formula & space group & method & volume [Å³/atom] \\
\hline
Sc4Zn6SiGe & Fmm2 & vdW-DF-C09 & 16.5 \\
Cu3NiSe4 & P-43m & PBEsol & 19.0 \\
HfRuCo₄ & F4̄3m, No. 216 & r2SCAN & 12.7 \\
ordered Hf₁.₅Zr₀.₅Rh & P4/mmm, No. 123 & PET-OMAD-S (machine-learned potential) & 18.4 \\
W₂SiC & Pmm2, No. 25 & PET-MAD-S 1.6 (machine-learned potential) & 13.0 \\
Fe₅Pt₂Pd₂Ni & P4mm, No. 99 & SevenNet-0 (machine-learned potential) & 13.4 \\
CaLa₂P & R3̄m, No. 166 & r2SCAN & 37.7 \\
Sn7GeSi6C2 & Pm & PBEsol & 23.4 \\
AlGa₃Se₄TeS & Pm, No. 6 & HSE06 & 28.5 \\
Y₂IrGa₃ & P6₃/mmc, No. 194 & PBEsol & 18.2 \\
SrSbS₂I & P2₁/m, No. 11 & PBEsol & 32.5 \\
Cs₂Mg₂KTlTe₄ & Cm, No. 8 & AM05 & 41.6 \\
Pt4TiPd3Si2Ge2 & I4mm & r2SCAN & 15.6 \\
FrHPo & Amm2, No. 38 & HISS & 38.6 \\
Sr₂Ag₆Sn & P3̄m1, No. 164 & PET-MAD-S 1.6 (machine-learned potential) & 23.1 \\
Sc₂NiAl₄Si₂ & I4/mmm, No. 139 & r2SCAN & 16.5 \\
V₂Fe₃NiZn₆ & I4mm, No. 107 & SevenNet-l3i5 (machine-learned potential) & 12.9 \\
Rh₃GeBi₂ & Cmc2₁, No. 36 & PET-OMAD-S (machine-learned potential) & 18.6 \\
ScIn₂N₃ & Immm, No. 71 & r2SCAN & 12.3 \\
Ag₂CuInSe₄ & I4̄2m, No. 121 & PET-OMAD-S (machine-learned potential) & 22.0 \\
GeSiO4 & I41md & WC & 8.8 \\
Pt₃TeS₂Se₃ & Cm, No. 8 & r2SCAN+D3(BJ) & 21.0 \\
chalcopyrite zinc silicon diarsenide & - & PBEsol & 21.4 \\
MgCe2Cu2 & P4/mbm & PBEsol & 21.4 \\